PBEsol predicts that Ni2RuSi6 (space group P-3m1) (+1.6% biaxial strain in the (0001) plane) (remark: doubtful) has an energy relative to the unstrained cell of 5.932 meV/atom.
SevenNet-0+D3(BJ) (machine-learned potential) predicts that GaSBr (space group Pmmn) (-1.2% uniaxial strain along [010]) has an energy relative to the unstrained cell of 0.537 meV/atom and a uniaxial stress, positive in tension of -0.609 GPa.
SevenNet-l3i5 (machine-learned potential) gives SiNb2N3 (space group P-3m1) (-3.6% biaxial strain in the (0001) plane, other dimensions held) an energy relative to the unstrained cell of 57.18 meV/atom and a mean in-plane stress, positive in tension of -27.86 GPa.
MACE-MPA-0 (machine-learned potential) gives SnHfSi2O8 (space group I-4m2) (-0.5% uniaxial strain along [001]) an energy relative to the unstrained cell of 0.303 meV/atom and a uniaxial stress, positive in tension of -1.770 GPa.
PBE gives ilmenite-type NbLiO3 (+2.4% biaxial strain in the (0001) plane, other dimensions held) an energy relative to the unstrained cell of 10.90 meV/atom and a mean in-plane stress, positive in tension of 6.321 GPa.
PBEsol gives a 2D form of InBiSb2Te6 (+1.2% biaxial strain in its plane) an energy relative to the unstrained cell of 1.655 meV/atom and a mean in-plane stress, positive in tension of 0.838 N/m.
rigid-ion Morse (force field) gives Mg2SiO4 (space group P-3m1) (-3% biaxial strain in the (10-10) plane) an energy relative to the unstrained cell of 14.37 meV/atom and a mean in-plane stress, positive in tension of -7.135 GPa.
PBE+D3(BJ) gives a 2D form of Bi2SSeTe (+1.5% biaxial strain in its plane) an energy relative to the unstrained cell of 3.314 meV/atom and a mean in-plane stress, positive in tension of 1.156 N/m.